{"formula": "ordered Ta₁.₅Nb₁.₅CN₂", "sg": "No. 6", "xc": "PBE", "density of states within about 0.4 eV of the Fermi level [states/eV per atom]": 0.246}
{"formula": "B1 lead monoselenide (001) surface", "case": "15.4 Å film", "xc": "PBE", "electron affinity [eV]": 3.87, "lab value": "PbSe (Fm-3m): electron affinity 4.2 eV"}
{"formula": "ordered WS₀.₅Se₁.₅", "sg": "No. 12", "xc": "r2SCAN+D3(BJ)", "mean spacing of the layers [Å]": 6.480}
{"formula": "rutile hafnium(IV) oxide (001) surface", "sg": "No. 136", "case": "4.8 Å film", "xc": "CHGNet 0.3.0 (machine-learned potential)", "surface energy [J/m²]": 1.91}
{"formula": "zinc-blende InSb", "sg": "F-43m", "case": "(110) surface, 18.8 Å film", "xc": "PBE+D3(BJ)", "electron affinity [eV]": 4.24, "lab value": "electron affinity 4.59 eV (single crystal, (110) face, photoelectric threshold minus gap)"}
{"formula": "Pb₃S₂Se", "sg": "No. 139", "case": "V_S× defect, 30-atom cell", "xc": "PBEsol", "mean outward shift of the defect site's first shell of neighbours [Å]": -0.077, "largest shift of a host atom [Å]": 0.395}
{"formula": "alpha-tin(II) oxide", "sg": "No. 129", "case": "isolated sheet, 2 layers", "xc": "LDA", "ionization potential [eV]": 4.77, "lab value": "SnO (P4/nmm): ionisation energy 4.65 eV (film, p-type, measured in air, photoelectron spectroscopy in air)"}
{"formula": "In₂NAs", "sg": "No. 160", "case": "O_N defect, under -2% of biaxial strain in the (0001) plane (on the ordered crystal's own axes), 1 in 7", "xc": "PBE", "substitution energy [eV]": -2.37}